DFT results

BeZnSn2As4 (I-42m), (100) surface, 14.4 Å film by HSE06 → EA 4.23 eV
Ir₃RhSi₄ (#6) by LDA → electronic density of states near the Fermi level (within about 0.4 eV) 0.387 states/eV per atom
TaMoSSe3 (P3m1), As substituting for S (next to 3 Mo), 1 in 6 by r2SCAN+D3(BJ) → energy of substitution 1.81 eV
La₇YO₁₂ (#6) by MACE-MPA-0 (machine-learned potential) → ω_max(Γ) of the simulation cell 530.8 cm⁻¹, mixing enthalpy with respect to Pnma Y₂O₃ and Pnma La₂O₃ 19.47 meV per atom
Nb3W5 (Im-3m), neutral C interstitial, 32-atom cell, W-rich by GGA-PBEsol → formation enthalpy 0.68 eV
Hf₂ZrTiO₈ (#111), point defect Fᵢ×, 24-atom simulation cell by HSE06 → theoretical max. energy gap near E_F 4.825 eV, theoretical energy of the lowest unoccupied state relative to the highest occupied state 0.000 eV
Hf₂Zr₃Se₇Te₃ (#8), two-dimensional crystal, 2 layers thick by v2-sregTM → ionization potential (IP) 5.08 eV
cristobalite silicon(IV) oxide (#92), point defect Cd_Si, 1/8 substitution by LDA (remark: doubtful: it includes the strain energy of another functional's geometry) → energy of substitution 11.18 eV
alpha-molybdic anhydride, point defect Zr_Mo, 12.5% Zr substitution by HSE06 → theoretical energy of the lowest unoccupied state relative to the highest occupied state 1.474 eV
Y₂Co₂Zn (#127), point defect Cd_Zn, 1/6 substitution by r²SCAN → spin polarization ratio near the Fermi energy -34.45 %
LaFI₂ (#194), two-dimensional crystal, 4 layers thick by rev-vdW-DF2 → ionization potential (IP) 6.56 eV
RhNiAl2, (110) film, about 12 Å thick, with Ga for the outermost Al by SOGGA → electronic density of states near the Fermi level (within about 0.2 eV) 0.526 states/eV per atom
stannite Cu2ZnSiTe4 (I-42m), Ta substituting for Cu, 1 in 10 by WC (remark: doubtful: the moment doesn't fit the electron count, so bands are partly filled on this k-mesh) → cell spin magnetic moment 0.957 μ_B, largest single-site spin moment (m_max) 0.449 μ_B
TiCoCuAl (#216), point defect W_Ti, 1/8 substitution by r²SCAN → cell length a 5.881 Å, average distance from the impurity site to the 8 nearest atoms 2.534 Å, relative change in mean atomic volume 0.087 %
Ir4CoAl5 (P4/mmm), (110) surface, 6.3 Å film by HSE12s → net magnetic moment μ 0.11 μ_B/atom
ordered Sn₀.₅Ge₀.₂₅Si₀.₂₅ (#164), (101̄0) face, slab thickness 7.3 Å, H-passivated by HSE06 (remark: doubtful) → EA 4.01 eV
Ir₂BiO₆ (#162), (112̄0) face, 10.6 Å thick by HISS (remark: not the ground state; doubtful) → EA 5.58 eV
cubic Laves phase YbFe₂ (#227), point defect V_Yb×, 24-atom simulation cell, Yb-rich chemical potentials by optB88-vdW (remark: doubtful: it includes the strain energy of another functional's geometry) → formation enthalpy 2.32 eV
WV₂IrO₈ (#44) by GGA-PBEsol → longitudinal acoustic velocity (polycrystalline average) 6.735 km s⁻¹, shear sound speed (polycrystalline) 3.482 km s⁻¹, elastic Debye temperature θ_D 533.7 K
MoGeO₄ (#109), (110) face, 4.5 Å thick by LDA → net magnetic moment μ 0.00 μ_B/atom
ZrTiCu (#129) by HISS → electronic density of states near the Fermi level (within about 0.2 eV) 0.384 states/eV per atom
V₂PdCu (#123), point defect Zn_Cu, 1/8 substitution by r2SCAN+SOC → electronic density of states near the Fermi level (within about 0.4 eV) 0.958 states/eV per atom
Rb₂NaLiTe₂ (#115), point defect V_Te×, 24-atom simulation cell by PBE0-1/3 → theoretical energy of the lowest unoccupied state relative to the highest occupied state 2.006 eV
Sr₃Sb₂S₄Te₂ (#166), point defect Teᵢ×, supercell size: 33 atoms, reference: pure elements by r2SCAN+D3(BJ) → formation enthalpy 2.03 eV